{"formula": "single indium atom substituted into the molybdenum lattice 4.6 Å beneath the (100) face", "xc": "rev-vdW-DF2", "remark": "this method missed its lab check on pure metals", "E_form(In_Mo) with respect to InH3(g) − 3/2 H2(g) and solid Mo [eV]": -0.72}
{"formula": "substitutional tin on an tantalum site in a-Ta50Si20N30", "case": "mean over sites", "xc": "r²SCAN", "remark": "not checked against measurements; a learned potential made the glass", "site-substitution energy against elemental bulk Sn and Ta [eV]": 2.67}
{"formula": "Al/Sc-terminated Al3Sc(111) with one outermost Al atom replaced by P", "xc": "rev-vdW-DF2", "remark": "this method missed its lab check on pure metals", "E_form(P_Al) with respect to PH3(g) − 3/2 H2(g) and solid Al [eV]": -1.06, "energy of segregation from the corresponding site 4.9 Å deep to this site (negative if favorable) [eV]": -0.67}
{"formula": "P in place of one Si atom 3.2 Å below the Si-terminated Mo3Si(110) surface", "xc": "r2SCAN+rVV10 on rescaled rev-vdW-DF2 geometries", "remark": "the same calculation in rev-vdW-DF2 missed its lab check on pure metals", "E_form(P_Si) with respect to PH3(g) − 3/2 H2(g) and solid Si [eV]": 0.43}
{"formula": "Si-terminated NiSi2(111) surface with one Si atom at 4.6 Å depth replaced by Al", "xc": "RPBE on rescaled rev-vdW-DF2 geometries", "remark": "the same calculation in rev-vdW-DF2 missed its lab check on pure metals", "energy to replace one silicon atom with aluminum using the elemental solids as reservoirs [eV]": -0.74}
{"formula": "Si-terminated ZrSi2(021) surface with one Si atom at 0.4 Å depth replaced by F", "case": "axes c < a < b, F relaxes off the site", "xc": "RPBE on rescaled rev-vdW-DF2 geometries", "remark": "the same calculation in rev-vdW-DF2 missed its lab check on pure metals", "reaction energy for substituting F for Si, consuming HF(g) and yielding ½ H2(g) and Si(s) [eV]": -0.95, "energy of segregation from the corresponding site 5.3 Å deep to this site (negative if favorable) [eV]": -2.91}
{"formula": "P substituting for one Co atom at a depth of 3.8 Å in Si-terminated CoSi2(111)", "xc": "RPBE on rescaled rev-vdW-DF2 geometries", "remark": "the same calculation in rev-vdW-DF2 missed its lab check on pure metals; the thin clean slab is slightly more stable with its upper planes slid", "E_sub (P from PH3(g) − 3/2 H2(g), Co to FM bulk Co) [eV]": 1.64}
{"formula": "Hf in place of one Ta atom 4.0 Å below the Al-terminated Al3Ta(110) surface", "xc": "BEEF-vdW on rescaled rev-vdW-DF2 geometries", "remark": "the same calculation in rev-vdW-DF2 missed its lab check on pure metals", "energy to replace one tantalum atom with hafnium using the elemental solids as reservoirs [eV]": -0.13}
{"formula": "NiSi(010) slab with one Cl atom substituted at the Si site 5.0 Å below its Ni/Si-terminated surface", "case": "axes b < a < c", "xc": "r2SCAN+rVV10 on rescaled rev-vdW-DF2 geometries", "remark": "the same calculation in rev-vdW-DF2 missed its lab check on pure metals", "reaction energy for substituting Cl for Si, consuming HCl(g) and yielding ½ H2(g) and Si(s) [eV]": 3.23}
{"formula": "substitutional molybdenum on an tantalum site in a-Cu50Ta50", "case": "mean over sites", "xc": "RPBE on r2SCAN geometries", "remark": "not checked against measurements; a learned potential made the glass; only 2 sites gave a value", "site-substitution energy against elemental bulk Mo and Ta [eV]": 0.07}
{"formula": "Pt in place of one Ti atom 4.5 Å below the Ti(0001) surface", "xc": "rev-vdW-DF2", "remark": "this method missed its lab check on pure metals; magnetic, but relaxed without spin", "energy to replace one titanium atom with platinum using the elemental solids as reservoirs [eV]": -1.88}
{"formula": "S in place of one Rh atom 0.5 Å below the Si-terminated MnP-type RhSi(011) surface", "case": "axes b < a < c, S relaxes off the site", "xc": "RPBE on rescaled rev-vdW-DF2 geometries", "remark": "the same calculation in rev-vdW-DF2 missed its lab check on pure metals; metastable, as the impurity lies lower away from the site", "substitution energy ΔE_sub (S reservoir: H2S gas minus H2, Rh reservoir: solid Rh) [eV]": 1.45, "energy of segregation from the corresponding site 3.3 Å deep to this site (negative if favorable) [eV]": -1.74}
{"formula": "single sulfur atom substituted into the copper lattice 5.4 Å beneath the (100) face", "xc": "BEEF-vdW on rescaled rev-vdW-DF2 geometries", "remark": "the same calculation in rev-vdW-DF2 missed its lab check on pure metals", "substitution energy ΔE_sub (S reservoir: H2S gas minus H2, Cu reservoir: solid Cu) [eV]": 0.69}
{"formula": "single nickel atom substituted into the rhodium lattice 4.0 Å beneath the (110) face", "xc": "RPBE on rescaled rev-vdW-DF2 geometries", "remark": "the same calculation in rev-vdW-DF2 missed its lab check on pure metals", "substitutional defect formation energy E_f (μ_Ni from ferromagnetic bulk Ni, μ_Rh from bulk Rh) [eV]": 0.13, "energy of segregation from the corresponding site 5.2 Å deep to this site (negative if favorable) [eV]": 0.01}
{"formula": "substitutional As at a top-layer Ni site of the Ni-terminated δ-Ni2Si(100) surface", "case": "axes b < a < c", "xc": "RPBE on rescaled rev-vdW-DF2 geometries", "remark": "the same calculation in rev-vdW-DF2 missed its lab check on pure metals; the clean slab may be magnetic; metastable, as the impurity lies lower away from the site", "E_sub (As from AsH3(g) − 3/2 H2(g), Ni to FM bulk Ni) [eV]": -0.58}
{"formula": "Sb in place of one Ti atom 4.7 Å below the Si-terminated C54-TiSi2(111) surface", "case": "axes a < b < c", "xc": "BEEF-vdW on rescaled rev-vdW-DF2 geometries", "remark": "the same calculation in rev-vdW-DF2 missed its lab check on pure metals; the clean surface is partly reconstructed", "E_form(Sb_Ti) with respect to SbH3(g) − 3/2 H2(g) and solid Ti [eV]": 3.82}
{"formula": "one S atom filling a single Mo vacancy 3.1 Å beneath the Si-terminated (112) facet of tetragonal-phase MoSi2", "case": "S relaxes off the site", "xc": "r2SCAN+rVV10 on rescaled rev-vdW-DF2 geometries", "remark": "the same calculation in rev-vdW-DF2 missed its lab check on pure metals", "substitution energy ΔE_sub (S reservoir: H2S gas minus H2, Mo reservoir: solid Mo) [eV]": 4.39, "energy of segregation from the corresponding site 5.0 Å deep to this site (negative if favorable) [eV]": -0.93}
{"formula": "single substitutional P impurity in the surface plane of W(100)", "xc": "BEEF-vdW on rescaled rev-vdW-DF2 geometries", "remark": "the same calculation in rev-vdW-DF2 missed its lab check on pure metals; metastable, as the impurity lies lower away from the site", "E_form(P_W) with respect to PH3(g) − 3/2 H2(g) and solid W [eV]": -2.08, "energy of segregation from the corresponding site 4.6 Å deep to this site (negative if favorable) [eV]": -3.77}
{"formula": "Hf placed in a single Ti vacancy 1.3 Å below the γ-TiAl(110) surface with Al termination", "case": "indices of the four-atom cell", "xc": "rev-vdW-DF2", "remark": "this method missed its lab check on pure metals", "energy to replace one titanium atom with hafnium using the elemental solids as reservoirs [eV]": 0.14, "energy of segregation from the corresponding site 4.2 Å deep to this site (negative if favorable) [eV]": -0.09}
{"formula": "I in place of one Si atom 4.4 Å below the Si-terminated tetragonal WSi2(112) surface", "xc": "RPBE on rescaled rev-vdW-DF2 geometries", "remark": "the same calculation in rev-vdW-DF2 missed its lab check on pure metals", "reaction energy for substituting I for Si, consuming HI(g) and yielding ½ H2(g) and Si(s) [eV]": 4.83}
{"formula": "Si-terminated PtSi(011) surface with one Si atom at 1.9 Å depth replaced by C", "case": "axes b < a < c, C relaxes off the site", "xc": "rev-vdW-DF2", "remark": "this method missed its lab check on pure metals", "reaction energy for C substitution on the Si site, consuming CH4(g) and producing 2 H2(g) and Si(s) [eV]": 4.66, "energy of segregation from the corresponding site 5.1 Å deep to this site (negative if favorable) [eV]": -0.29}
{"formula": "substitutional F at a lattice site 0.7 Å below the stepped Ir(211) surface", "case": "F relaxes off the site", "xc": "r2SCAN+rVV10 on rescaled rev-vdW-DF2 geometries", "remark": "the same calculation in rev-vdW-DF2 missed its lab check on pure metals; metastable, as the impurity lies lower away from the site", "reaction energy for substituting F for Ir, consuming HF(g) and yielding ½ H2(g) and Ir(s) [eV]": 1.72, "energy of segregation from the corresponding site 4.6 Å deep to this site (negative if favorable) [eV]": -2.64}
{"formula": "RhAl(110) slab with one Br atom substituted at the Rh site 2.3 Å below its Al/Rh-terminated surface", "xc": "RPBE on rescaled rev-vdW-DF2 geometries", "remark": "the same calculation in rev-vdW-DF2 missed its lab check on pure metals; metastable, as the impurity lies over 1 eV lower away from the site", "reaction energy for substituting Br for Rh, consuming HBr(g) and yielding ½ H2(g) and Rh(s) [eV]": 5.37, "energy of segregation from the corresponding site 4.3 Å deep to this site (negative if favorable) [eV]": -1.03}
{"formula": "Si-terminated NbSi2(10-12) surface with one Si atom at 0.4 Å depth replaced by Sb", "xc": "rev-vdW-DF2", "remark": "this method missed its lab check on pure metals", "E_form(Sb_Si) with respect to SbH3(g) − 3/2 H2(g) and solid Si [eV]": -2.17, "energy of segregation from the corresponding site 4.1 Å deep to this site (negative if favorable) [eV]": -2.05}